According to r2SCAN, Cl deposited randomly on bcc W(100) to an areal density of 3.7 atoms nm⁻² and annealed (arithmetic mean, n = 2 samples, simulation cell 161 Å² in area) (remark: the bare face reconstructs in this cell) has a mean W–Cl bond distance across the interface between added atoms and substrate of 2.52 Å.